First-principles data

Ni2GaSnAl (No. 10), periodic 1/1 multilayer by r²SCAN => density of states N(E) averaged over approximately EF ± 0.4 eV 0.235 states/eV per atom
WAl5 (No. 182) by AM05 => density of states N(E) averaged over approximately EF ± 0.4 eV 0.185 states/eV per atom
Mn4Fe2AlGa (No. 47), periodic 1/1 multilayer by HSE06 => density of states N(E) averaged over approximately EF ± 0.4 eV 0.415 states/eV per atom, near-EF spin polarization -36.16 %, largest local magnetic moment (spin contribution) 3.471 μB
Co3Ni3Pt2 (No. 47), periodic 1/1 multilayer by GGA-PBEsol => density of states N(E) averaged over approximately EF ± 0.4 eV 1.230 states/eV per atom, near-EF spin polarization -59.89 %, largest local magnetic moment (spin contribution) 1.753 μB, E_MCA (positive: easy axis, negative: easy plane) 0.114 meV/atom, magnetocrystalline anisotropy energy density (positive for an easy axis) 1.558 MJ/m³, orbital moment m_orb of the most strongly magnetic element 0.076 μB
In2Ga2N3As (P3m1) by LDA => density of states N(E) averaged over approximately EF ± 0.4 eV 0.082 states/eV per atom
CdHgSe2 (No. 166) by HSE12s+SOC => density of states N(E) averaged over approximately EF ± 0.4 eV 0.304 states/eV per atom
NbPtSi (No. 62) by WC => density of states N(E) averaged over approximately EF ± 0.4 eV 0.574 states/eV per atom
Nb4Co6SiGe (No. 164), periodic 1/1 multilayer by GGA-PBEsol => density of states N(E) averaged over approximately EF ± 0.4 eV 1.149 states/eV per atom
Fe2Co4AlGa (P4/nmm), 2 + 2 superlattice by r²SCAN => density of states N(E) averaged over approximately EF ± 0.4 eV 0.415 states/eV per atom, near-EF spin polarization -9.08 %, largest local magnetic moment (spin contribution) 2.914 μB
W2IrRh (No. 51), periodic 2/2 multilayer by r²SCAN => density of states N(E) averaged over approximately EF ± 0.4 eV 0.638 states/eV per atom
Mn2CoRhZn4 (No. 123), periodic 1/1 multilayer by HSEsol => density of states N(E) averaged over approximately EF ± 0.4 eV 0.283 states/eV per atom, near-EF spin polarization -23.81 %, largest local magnetic moment (spin contribution) 4.205 μB
Sc4AuAg2Cd (R-3m) by HSE06 => density of states N(E) averaged over approximately EF ± 0.4 eV 0.560 states/eV per atom